monoclinic hafnium oxide, W_Hf defect, in its lowest form at each charge
functional: r²SCAN
remark: the supercell may bias an open shell's anisotropy; not checked against measurements
lowest principal value of the elastic dipole (positive if it expands the crystal) (charge 0): -4.9 eV
middle principal value of the elastic dipole (positive if it expands the crystal) (charge 0): -3.9 eV
highest principal value of the elastic dipole (positive if it expands the crystal) (charge 0): -1.6 eV